Within r²SCAN+D3(BJ), the (101) surface of Sn4SbAs2 (space group I-42m) (5.2 Å film) is found to have an electron work function of 4.6 eV.
Within SOGGA, the (100) face of Y₄Al₂O (space group I4/mmm, #139) (9.1 Å thick) is found to have an electron work function of 2.9 eV.
Within DFT (PBEsol), the (010) face of MnNi₅ (space group Cmmm, #65) (10.5 Å thick) is found to have an electron work function of 4.9 eV.
Within DFT (PBEsol), the (100) surface of Fe4CoPdNi2 (space group I4mm) (9.0 Å film) is found to have an electron work function of 4.7 eV.
The (10-10) surface of MgYAu2 (space group P63/mmc) (4.0 Å film) was studied in DFT (PBEsol) (remark: doubtful), where its electron work function equals 3.6 eV.
The (110) face of SnSeTe (space group C2/m, #12) (15.1 Å thick) was studied in DFT (PBEsol), where its electron work function equals 4.7 eV.
The (110) face of La₂ScAg (space group P4mm, #99) (10.0 Å thick) was studied in r²SCAN+SOC, where its electron work function equals 2.9 eV.
Within hybrid DFT (HSE06), a (101) film of Ti5Sb3 (about 7 Å thick) is found to have an electron work function of 4.0 eV.
Within DFT (PBEsol), the (101) face of FeRh₄ (space group I4/mmm, #139) (7.9 Å thick) (remark: not the ground state) is found to have an electron work function of 4.6 eV.
The (001) face of Mg₂PdAu₈ (space group C2/m, #12) (6.2 Å thick) was studied in DFT (r2SCAN), where its electron work function equals 4.8 eV.
A thin (010)-oriented layer of Ba₂YS₃ (~13 Å thick, indexed on the ordered crystal's axes, outermost S replaced by Te) was studied in hybrid DFT (HSE06), where its electron work function equals 3.2 eV.
The (100) face of BaPd₂SnSb (space group P4/nmm, #129) (7.0 Å thick) was studied in MS-PBEl, where its electron work function equals 3.4 eV.
The (001) face of TaRhSi (space group Pnma, #62) (10.9 Å thick) was studied in hybrid DFT (HSE06), where its electron work function equals 4.1 eV.
Within optB88-vdW, the (0001) face of D019 WIr₃ (space group P6₃/mmc, #194) (6.6 Å thick) is found to have an electron work function of 5.6 eV.
The (112̄0) face of CoAg₂Cu (space group R3m, #160) (5.4 Å thick) was studied in DFT (PBEsol), where its electron work function equals 4.4 eV.
The (110) face of Cs₃Te₂Se₂ (space group P1̄, #2) (13.1 Å thick) was studied in DFT (PBEsol), where its electron work function equals 3.6 eV.
Within r²SCAN+rVV10, the (101) face of Co₄Pt₃ (space group I4/mmm, #139) (7.9 Å thick) is found to have an electron work function of 4.9 eV.
The (010) face of Au₂GaSn₂ (space group Cmc2₁, #36) (13.0 Å thick) was studied in r²SCAN+rVV10, where its electron work function equals 4.3 eV.
Within DFT (r2SCAN), the (010) face of iridium diphosphide (space group P2₁/c, #14) (8.7 Å thick) is found to have an electron work function of 5.2 eV.
The (0001) face of Rh₃Ga₂Al₂ (space group R3̄m, #166) (13.5 Å thick) was studied in hybrid DFT (HSE06) (remark: doubtful), where its electron work function equals 4.6 eV.
The (010) surface of YC (space group C2/m) (5.2 Å film) was studied in DFT (r2SCAN), where its electron work function equals 3.2 eV.
Within DFT (r2SCAN), the (101̄0) face of Ti₆Al₂O (space group P3̄m1, #164) (9.9 Å thick) is found to have an electron work function of 4.1 eV.
Within DFT (PBEsol), a substitutional vanadium impurity at the tin site in a sheet of HfSnPtSe₆ (1 out of 4) is found to have an electron work function of 5.5 eV.
A thin (101̄0)-oriented layer of ScZr₈ (thickness ≈ 7 Å, indexed as {11-20} in the underlying hexagonal cell, Hf substituted for the outermost Zr) was studied in mBEEF, where its electron work function equals 4.1 eV.
The (100) face of Ir₃Zn (space group Imm2, #44) (4.1 Å thick) was studied in MGGAC, where its electron work function equals 4.5 eV.
The (110) surface of ScAg2Zn (space group P4mm) (7.0 Å film) was studied in N12, where its electron work function equals 3.5 eV.
Within DFT (PBEsol), the (100) face of BaRhPtIn₂ (space group P4/nmm, #129) (4.6 Å thick) is found to have an electron work function of 3.3 eV.
Within HSEsol, a thin (101)-oriented layer of V₈Pt (t_film ≈ 11 Å, surface ∥ parent {310}_cubic, outermost V → Ta) (remark: doubtful: this k-mesh is coarse for a metal) is found to have an electron work function of 3.9 eV.
Within DFT (r2SCAN), the (001) surface of La2Rh2Zn (space group C2/c) (3.8 Å film) is found to have an electron work function of 2.8 eV.
The (001) face of Ti₃VC₃ (space group Cmcm, #63) (8.6 Å thick) was studied in DFT (PBEsol), where its electron work function equals 4.1 eV.
Within r²SCAN+SOC, the (110) face of WSnS₃Se (space group Imm2, #44) (15.3 Å thick) is found to have an electron work function of 5.6 eV.
Within DFT (PBEsol), the (101̄1) face of Ag₄Cu (space group R3̄m, #166) (9.8 Å thick) is found to have an electron work function of 4.3 eV.